Within r²SCAN+rVV10, the band of the wag of H bonded to Ru and Si (mixed with the symmetric Ru-Si stretch of SiH bonded to three Ru; the lower in wavenumber of 2 such; one mode per cell) at the reacting site before the step Cl* + SiH3* → SiH3Cl (earlier: SiH3Cl dissociates at its bond to Cl) on uncovered (0001) face of ruthenium (1.0 nm² cell) (remark: such values missed their lab check in r2SCAN+rVV10) is found to have a harmonic wavenumber of 383 cm-1 and a harmonic wavenumber with D in place of H of 284 cm-1.

Within r²SCAN+rVV10, the band of the rock of SiH3 bonded to O (mixed with the skeletal bend at SiH3 bonded to O; 2 modes per cell) at the reacting site after the step O-H* + SiH3(NiPr2) → O-SiH3* + HNiPr2 on amorphous InGaZnO4 with 6.9 OH per nm² (1.2 nm² cell) (remark: such values missed their lab check in r2SCAN+rVV10; one small patch, and a learned potential made the glass; the product may have lower forms) is found to have a harmonic wavenumber (intensity-weighted mean) of 731 cm-1 and a harmonic wavenumber with D in place of H of 565 cm-1.

The band of the antisymmetric Si-C stretch of CH3 bonded to Si (mixed with the rock of CH3 bonded to Si; 2 modes per cell) at the reacting site after the step O-H* + SiMe3(NMe2) → O-SiMe3* + HNMe2 on hydroxylated h-La₂O₃(0001) slab carrying 10.0 OH groups per nm² (1.2 nm² cell) was studied in r²SCAN+rVV10 (remark: such values missed their lab check in r2SCAN+rVV10; one of several forms of this termination; the product may have lower forms), where its harmonic wavenumber (intensity-weighted mean) equals 670 cm-1 and its harmonic wavenumber with D in place of H equals 550 cm-1.

Within PBEsol at r²SCAN's lattice, F on O's site next to interstitial H in cubic Y2O3 (Ia-3) (charge 0, C1 symmetry, local vibrational mode: the highest of 3) is found to have a harmonic wavenumber (80-site cell, one k-point) of 1189 cm-1.

The band of the bend of OH bonded to Si (mixed with the Si-O stretch of OH bonded to Si; motion of the slab's own bonds; the higher in wavenumber of 2 such; one mode per cell) at the reacting site before the step Ga-O-H* + HfCl4 → Ga-O-HfCl3* + HCl (earlier: GaMe3 binds at O-H and loses Me as CH4, then H2O replaces the grafted group's Me with OH, releasing CH4 (twice)) on OH-terminated α-cristobalite SiO₂(101) with 4.9 single Si-OH groups per nm² (1.6 nm² cell) was studied in rev-vdW-DF2 (remark: such values missed their lab check in r2SCAN+rVV10), where its harmonic wavenumber equals 895 cm-1.

The band of the C-H stretch of CH3 bonded to N (the highest in wavenumber of 3 such; 2 modes per cell) at the reacting site after the step SiMe3(NMe2) → SiMe3* + NMe2* on bare MgO(100) (1.4 nm² cell) was studied in rev-vdW-DF2 (remark: such values missed their lab check in r2SCAN+rVV10; the product may have lower forms), where its harmonic wavenumber (intensity-weighted mean) equals 2954 cm-1.

Within r²SCAN+rVV10, the band of the in-plane vibration of H bonded to three Mo (mixed with the up-and-down vibration of H bonded to three Mo; the higher in wavenumber of 2 such; 2 modes per cell) at the reacting site after the step H2 → H* + H* (H2 dissociates at a bond to H) on O/Mo(110) (2×1), 0.5 ML in threefold hollow sites (1.1 nm² cell) (remark: such values missed their lab check in r2SCAN+rVV10; the product may have lower forms) is found to have a harmonic wavenumber (intensity-weighted mean) of 845 cm-1 and a harmonic wavenumber with D in place of H of 601 cm-1.

Within PBEsol, the Fᵢ-Oᵢ complex in diamond-cubic Ge (at the measured lattice, charge -1, Cs symmetry, local vibrational mode: the 2nd highest of 2) (remark: the cell may be too small) is found to have a harmonic wavenumber (64-site cell, one k-point) of 453 cm-1.

The band of the Si-N stretch of NH bonded to Hf and Si (one mode per cell) at the reacting site after the step N-H* + Hf(NEtMe)4 → N-Hf(NEtMe)3* + HNEtMe on β-Si3N4(0001) with 6.0 NH2 and 6.0 NH per nm² (1.5 nm² cell) was studied in rev-vdW-DF2 (remark: such values missed their lab check in r2SCAN+rVV10; the product may have lower forms), where its harmonic wavenumber equals 861 cm-1.

Within HSE06 at r²SCAN's lattice, B on Al's site next to Hf on Al's site in wurtzite AlN (P63mc) (charge +1, C1 symmetry, local vibrational mode: the 2nd highest of 2, mostly of atoms other than the defect's B, in a phonon gap) (remark: its lab check passed, but had no case like this) is found to have a harmonic wavenumber of 591 cm-1.

P(Ge) in quartz-type GeO₂ (charge +1, C2 symmetry, local vibrational mode: the 7th highest of 9, mostly of atoms other than the defect's P, in a phonon gap) was studied in r2SCAN (remark: its lab check passed, but had no case like this), where its harmonic wavenumber equals 411 cm-1.

Within r²SCAN+rVV10, a gain peak (mostly the C-C stretch of CH bonded to two C and Pt; the higher in wavenumber of 2 such) in the infrared difference spectrum (after less before, reacting groups only, field normal to the surface, 20 cm-1 line width) of the step Pt(MeCp)Me3 → C9H15Pt* + H* (Pt(MeCp)Me3 dissociates at a C-H bond of the ring's methyl) on p(2×2)-O on Ir(111) at a quarter monolayer in fcc hollows (1.0 nm² cell) (remark: such values missed their lab check in r2SCAN+rVV10; the product may have lower forms) is found to have a harmonic wavenumber of 1495 cm-1.

Within PBEsol, the band of the torsion of OH bonded to Hf (mixed with the Hf-O stretch of OH bonded to Hf; one mode per cell) at the reacting site before the step O-H* + InMe3 → O-InMe2* + CH4 on hydroxylated (1̄11) face of monoclinic-phase HfO₂ with singly coordinated OH at 2.3 nm⁻² and bridging OH at 2.3 nm⁻² (1.3 nm² cell) (remark: such values missed their lab check in r2SCAN+rVV10) is found to have a harmonic wavenumber of 537 cm-1.

The V(As)-Hᵢ complex in zinc blende AlAs (charge -1, Cs symmetry, local vibrational mode: the 2nd highest of 5, a bend or wag of H across its bonds to Al and Al) was studied in r2SCAN, where its harmonic wavenumber equals 537 cm-1 and its harmonic wavenumber (64-site cell, one k-point) equals 521 cm-1.

The V(Ti)-Hᵢ complex in rutile TiO₂ (charge -3, Cs symmetry, local vibrational mode: the 2nd highest of 2, a bend or wag of H across its bond to O) was studied in RPBE at r²SCAN's lattice (remark: the perfect host has unstable modes in r2SCAN), where its harmonic wavenumber equals 966 cm-1.

Within RPBE, the Mo(W)-Hᵢ complex in 2H-WSe₂ (2H polytype, at the measured lattice, charge +1, Cs symmetry, local vibrational mode: the highest of 3 found about its light atoms) is found to have a harmonic wavenumber of 1350 cm-1.

The band of the C-H stretch of CH bonded to two C (2 modes per cell) at the reacting site after the step Si-H* + Ir(acac)3 → Si-Ir(acac)2* + Hacac on hydrogen-terminated silicon (100)-(2×1) with one hydrogen atom at each end of every dimer (1.2 nm² cell) was studied in r²SCAN+rVV10 (remark: the product may have lower forms), where its harmonic wavenumber (intensity-weighted mean) equals 3178 cm-1, its anharmonic wavenumber (Morse estimate) equals 3051 cm-1 and its harmonic wavenumber with D in place of H equals 2345 cm-1.

Within r2SCAN, B on Ga's site next to Sc on Ga's site in wurtzite GaN (P63mc) (charge 0, Cs symmetry, local vibrational mode: the 5th highest of 6, in a phonon gap) (remark: its lab check passed, but had no case like this) is found to have a harmonic wavenumber of 447 cm-1, a harmonic wavenumber (¹⁰B in place of ¹¹B at the defect's B) of 449 cm-1 and a harmonic wavenumber (¹⁵N in place of ¹⁴N at an N 1.75 Å from the defect's B) of 438 cm-1.

The N(As)-V(As) complex in ZB GaAs (charge +1, C1 symmetry, local vibrational mode: the highest of 3, mainly a stretch of Ga-N) was studied in RPBE at r²SCAN's lattice (remark: the cell may be too small), where its harmonic wavenumber (64-site cell, one k-point) equals 514 cm-1.

Within HSE06 at r²SCAN's lattice, the Cl(S)-Hᵢ complex in zinc blende ZnS (No. 216) (charge 0, C2v symmetry, local vibrational mode: the 3rd highest of 4, a bend or wag of H across its bonds to Zn and Zn) is found to have a harmonic wavenumber (64-site cell, one k-point) of 679 cm-1.

Within r2SCAN, Mg on Hf's site next to N on O's site in HfZrO4 (Pc) (polar orthorhombic phase, Hf and Zr in alternate (001) planes, charge +3, at a 3-fold site of O, C1 symmetry, local vibrational mode: the 2nd highest of 3, an asymmetric O-N-O stretch) (remark: its lab check passed, but had no case like this) is found to have a harmonic wavenumber of 1252 cm-1 and a harmonic wavenumber (¹⁵N in place of ¹⁴N at the defect's N) of 1226 cm-1.

Within HSE06 at r²SCAN's lattice, In on Sn's site next to N on O's site in α-SnO (P4/nmm) (charge -1, Cs symmetry, local vibrational mode: the 2nd highest of 2, mainly a stretch of Sn-N) (remark: its lab check passed, but had no case like this; may lie within the host's longitudinal optical band) is found to have a harmonic wavenumber of 573 cm-1.

The Mg(Si)-Oᵢ complex in 4H-SiC (4H polytype, charge +1, Cs symmetry, local vibrational mode: the only one, mainly a stretch of C-O) was studied in r2SCAN, where its harmonic wavenumber equals 1256 cm-1, its harmonic wavenumber (¹⁸O in place of ¹⁶O at the defect's O) equals 1229 cm-1 and its harmonic wavenumber (¹³C in place of ¹²C at a C 1.33 Å from the defect's O) equals 1229 cm-1.

Within r2SCAN, the C(S)-Ti(Mo) complex in 2H-MoS₂ (No. 194) (2H polytype, at the measured lattice, charge 0, Cs symmetry, local vibrational mode: the 3rd highest of 3) (remark: may lie within the host's longitudinal optical band) is found to have a harmonic wavenumber of 498 cm-1, a harmonic wavenumber (¹³C in place of ¹²C at the defect's C) of 487 cm-1 and a harmonic wavenumber (⁴⁶Ti in place of ⁴⁸Ti at a Ti 2.06 Å from the defect's C) of 499 cm-1.

The Be(Ga)-Hᵢ complex in cubic GaSb (charge 0, C3v symmetry, local vibrational mode: the 2nd highest of 4, 2-fold degenerate) was studied in r2SCAN (remark: less sure, as it changed much with one k-point), where its harmonic wavenumber equals 483 cm-1.